Simulation summary

ordered CdSe0.75S0.25 [Pmn2_1], Ag interstitial defect; the study of a defect (r2SCAN, against HSE06's band edges); defect formation energy at mid-gap under the most favorable growth conditions: 0.59 eV; interstitial formation energy at mid-gap (elemental reference): 0.59 eV
As1 Be2 P3 Si2 [C2], Cu interstitial defect; the study of a defect (r2SCAN, against HSE06's band edges); defect formation energy at mid-gap under the most favorable growth conditions: 1.59 eV; interstitial formation energy at mid-gap (elemental reference): 1.59 eV
Ag1 Cu2 Sb1 Se4 [I-42m], Mg interstitial defect; the study of a defect (r2SCAN, against HSE06's band edges); defect formation energy at mid-gap under the most favorable growth conditions: 1.67 eV; interstitial formation energy at mid-gap (elemental reference): -1.02 eV
BiSbTe3 [R3m], interstitial Fe; the study of a defect (r2SCAN+rVV10, against HSE06's band edges); defect formation energy at mid-gap under the most favorable growth conditions: 1.31 eV; interstitial formation energy at mid-gap (elemental reference): 1.31 eV
6H-SiC [P63mc], Co on Si's site; the study of a defect (r2SCAN, against HSE06's band edges); defect formation energy at mid-gap under the most favorable growth conditions: 3.77 eV
Cu2 Mo1 O4 [Fddd], N replacing O; the study of a defect (r2SCAN, against HSE06's band edges); defect formation energy at mid-gap under the most favorable growth conditions: 2.37 eV
Ca1 O6 Sn1 Te1 [P312], Cu interstitial defect; the study of a defect (r2SCAN, against HSE06's band edges, with one trapped carrier's self-interaction removed); defect formation energy at mid-gap under the most favorable growth conditions: 1.07 eV; Cu_i formation energy (E_F at midgap, elemental Cu reference): 0.78 eV
Zn2SiO4-II, N replacing O; the study of a defect (r2SCAN, against HSE06's band edges); defect formation energy at mid-gap under the most favorable growth conditions: 2.17 eV